| Compound | Functional | Remark | Result |
|---|---|---|---|
| a single Rh adatom on Rh(111) with Ni in a quarter of its top layer | PBEsol | functionals disagree on its spin; the added element's arrangement is assumed | nearest-neighbour distance to Rh at the saddle point for the most facile hop 2.37 Å; elevation above the unadsorbed surface's outermost atom at the activated state of the easiest hop 1.86 Å; QTAIM (Bader) charge at the saddle point of the lowest-barrier hop -0.01 e; abs(ms) of the adatom from Hirshfeld partitioning, saddle point of the lowest-barrier hop 0.27 μB |
| a single Mo adatom on one layer of pseudomorphic Rh on Ru(0001) | r²SCAN+rVV10 | the added element's arrangement is assumed | d_min(adatom–Rh) at the lowest-energy adsorption site 2.29 Å; Δz from the clean surface's topmost atom, at the most stable binding site 1.66 Å; QTAIM (Bader) charge at the minimum-energy site 0.73 e; abs(ms) of the adatom from Hirshfeld partitioning, lowest-energy adsorption site 0.00 μB; hcp−fcc hollow-site energy difference -0.291 eV |
| single copper adatom on two pseudomorphic layers of Rh on Cu(111) | r²SCAN+rVV10 | the adatom is partly embedded, or the surface buckles under it; probably depends on the cell's size; the slab's magnetism may be an artefact; the added element's arrangement is assumed | d_min(adatom–Rh) at the lowest-energy adsorption site 2.50 Å; Δz from the clean surface's topmost atom, at the most stable binding site 1.56 Å; QTAIM (Bader) charge at the minimum-energy site 0.21 e; abs(ms) of the adatom from Hirshfeld partitioning, lowest-energy adsorption site 0.02 μB |
| a single Ir adatom on two layers of pseudomorphic Rh on Ir(111) | PBEsol | functionals disagree on its spin; the added element's arrangement is assumed | d_min(adatom–Rh) at the lowest-energy adsorption site 2.38 Å; Δz from the clean surface's topmost atom, at the most stable binding site 1.67 Å; QTAIM (Bader) charge at the minimum-energy site -0.11 e; abs(ms) of the adatom from Hirshfeld partitioning, lowest-energy adsorption site 0.00 μB; hcp−fcc hollow-site energy difference -0.142 eV |